CsCoF$_3$ (#194) / r2SCAN+U / mass per unit volume 4.57 g/cm3 / formation energy ΔE$_{cp}$ relative to the most competing phases 17 meV atom⁻¹
Co$_2$CrBr$_6$ (#58) / r2SCAN+U+rVV10 / mass per unit volume 4.84 g/cm3 / formation energy ΔE$_{cp}$ relative to the most competing phases 65 meV atom⁻¹
Nb$_3$W$_{17}$ (#160) / r²SCAN / mass per unit volume 17.52 g/cm3 / formation energy ΔE$_{cp}$ relative to the most competing phases -5 meV atom⁻¹ / cohesive energy 7.78 eV per atom / Fermi-level density of states 0.33 per eV per atom
Ca$_2$Ni$_5$O$_8$ (#71) / PBE+U / mass per unit volume 5.06 g/cm3 / Fermi-level density of states 0.51 per eV per atom
ZnCrReO6 (P42nm) / r2SCAN+rVV10 / mass per unit volume 7.10 g/cm3 / cohesive energy 5.30 eV per atom
Co$_2$Ni$_2$H (#164) / r²SCAN / mass per unit volume 8.79 g/cm3 / cohesive energy 4.15 eV per atom / Fermi-level density of states 0.754 per eV per atom
La$_2$Ni$_2$O$_5$ (#55) / r2SCAN+U / mass per unit volume 6.93 g/cm3 / formation energy ΔE$_{cp}$ relative to the most competing phases 71 meV atom⁻¹
NaMn$_3$Te$_4$ (#194) / r²SCAN / mass per unit volume 5.56 g/cm3 / cohesive energy 3.11 eV per atom / Fermi-level density of states 0.35 per eV per atom
BiSc$_4$O$_4$Br (#74) / r²SCAN / mass per unit volume 5.43 g/cm3 / formation energy ΔE$_{cp}$ relative to the most competing phases 76 meV atom⁻¹ / cohesive energy 6.05 eV per atom
MoOsSi (Pnma), no spin / r²SCAN / mass per unit volume 12.28 g/cm3 / cohesive energy 6.41 eV per atom / Fermi-level density of states 0.656 per eV per atom
TaSeS (#186) / r2SCAN+rVV10 / mass per unit volume 7.75 g/cm3
Nb$_2$NiOs$_5$ (#59) / r²SCAN / mass per unit volume 17.16 g/cm3 / cohesive energy 7.40 eV per atom / Fermi-level density of states 0.799 per eV per atom